Calculated properties

Crystal, Symmetry, Theory, AFQMC atomization energy per atom [eV/atom], Relative correlation contribution to the cohesive energy [%], measured
K2NaAs, P63/mmc, AFQMC on cohesion (with the RPA's size correction), 1.89, 53.7, -
rock-salt CaTe, -, AFQMC on cohesion (with the RPA's size correction), 3.99, 29, cohesive energy 662 kJ/mol (heats of formation)
ScAlCO, P63mc, AFQMC on cohesion (with the RPA's size correction), 6.379, 31, -
Tl2HgSiSe4, I-42m, AFQMC on cohesion (with the RPA's size correction), 3.03, 51, -
Ga2SbP, I-42d, AFQMC on cohesion (with the RPA's size correction), 3.396, 51, -
ZrSi2O6, C2/c, AFQMC on cohesion (with the RPA's size correction), 6.823, 30, -
MgCdZn2Se4, I-42m, AFQMC on cohesion (with the RPA's size correction), 2.969, 36, -
zinc-blende MgSe, F-43m, AFQMC on cohesion (with the RPA's size correction), 3.59, 28.5, MgSe (phase not stated): cohesive energy 662 kJ/mol (heats of formation)